Computed values

| compound | symmetry | theory | result |
|---|---|---|---|
| Cl6Cs2RbZr | R-3m | r²SCAN+rVV10 shifted to the HSE06 gap | long-wavelength limit of the optical refractive index n∞ 1.71; high-frequency dielectric constant 2.92; index of refraction at 589 nm 1.59; birefringence Δn at long wavelengths 0.022; birefringence Δn at 589 nm 0.008; absorption threshold for vertical transitions at α = 1 μm⁻¹ 1.66 eV |
| RbIn2Sn2Br7 | Imm2 | r²SCAN+rVV10 | splitting of the top two valence bands 0.20 eV |